transition-state theory on RPBE//r²SCAN+rVV10 run on α-cristobalite SiO2(101) at a hydroxyl coverage of 4.9 nm⁻² (one OH per silanol Si), reaction O-Sn(tBu)(NMe2)2* + NH3 → O-Sn(tBu)(NH2)(NMe2)* + HNMe2 (co-reactant's ligand exchange; following O-H* + Sn(tBu)(NMe2)3 → O-Sn(tBu)(NMe2)2* + HNMe2; the grafted Sn is bonded to one O of the surface), 1.63 nm² cell (remark: r2SCAN+rVV10 missed its lab check on barriers; a lower path may exist) finished: log10 of the reaction rate per free site (s⁻¹) from the gas phase at 1 Torr and 100 °C = -9.8, log10 of the reaction rate per free site (s⁻¹) from the gas phase at 1 Torr and 200 °C = -7.4, log10 of the reaction rate per free site (s⁻¹) from the gas phase at 1 Torr and 300 °C = -5.8, log10 of the reaction rate per free site (s⁻¹) from the gas phase at 1 Torr and 400 °C = -4.6, base-10 logarithm of the forward reaction rate constant (s⁻¹) from the adsorbed complex at 100 °C = -2.7, base-10 logarithm of the forward reaction rate constant (s⁻¹) from the adsorbed complex at 200 °C = 0.4
transition-state theory on r²SCAN+rVV10 run on Ge(111) surface covered with adsorbed hydrogen, reaction GaCl3(g) + H* → GaCl2* + HCl(g) (exchange with a surface group; the two bonds swap partners) at a surface Ge atom, 1.25 nm² cell (remark: not checked against measurements) finished: log10 of the reaction rate per free site in s⁻¹ from the gas at 1 Torr and 300 °C = -2.4, log10 of the reaction rate per free site in s⁻¹ from the gas at 1 Torr and 400 °C = -1.7, log10 of the reaction rate per free site in s⁻¹ from the gas at 1 Torr and 500 °C = -1.1, log10 of the surface reaction rate constant in s⁻¹, starting from the adsorbed state, at 300 °C = 3.0, log10 of the surface reaction rate constant in s⁻¹, starting from the adsorbed state, at 400 °C = 4.5, log10 of the surface reaction rate constant in s⁻¹, starting from the adsorbed state, at 500 °C = 5.6
transition-state theory on RPBE//r²SCAN+rVV10 run on mono-Cl-terminated Si(100)-(2×1) (one Cl bonded to each dimer atom), etch step (*Si)2(*SiCl)SiCl + Cl(g) → (*Si)(*SiCl)SiCl2 + *Si• (Cl• breaking the Si-Si back bond; biaxially strained by +2%), 1.23 nm² cell (remark: r2SCAN+rVV10 missed its lab check on barriers; a barrierless path may exist; semilocal DFT tends to lower or remove radicals' barriers; the saddle may be that of another motion; without the halogen atom's spin-orbit coupling) finished: log10 of the reaction rate per free site (s⁻¹) from the gas at 1 Torr and 25 °C = 2.5, log10 of the reaction rate per free site (s⁻¹) from the gas at 1 Torr and 250 °C = 3.1, log10 of the reaction rate per free site (s⁻¹) from the gas at 1 Torr and 600 °C = 3.5
transition-state theory on HSE06-D3(BJ)//r²SCAN+rVV10 run on β-Si3N4(0001) with NH2 and NH coverages of 6.0 and 6.0 nm⁻², etch step (*N)2SnF2 + HF(g) → (*N)SnF3···*NH (HF adding across the Sn-N back bond; once the site has reacted with 1 HF; Sn in place of the reacting Si atom; the site also has a dative bond to *NH2), 1.50 nm² cell (remark: r2SCAN+rVV10 missed its lab check on barriers) finished: log10 of the reaction rate per free site in s⁻¹ from the gas phase at 1 Torr and 250 °C = 4.7, log10 of the reaction rate per free site in s⁻¹ from the gas phase at 1 Torr and 600 °C = 3.6, log10 k (k in s⁻¹, reaction from the adsorbed state, 25 °C) = 4.3, log10 k (k in s⁻¹, reaction from the adsorbed state, 250 °C) = 7.8, log10 k (k in s⁻¹, reaction from the adsorbed state, 600 °C) = 9.7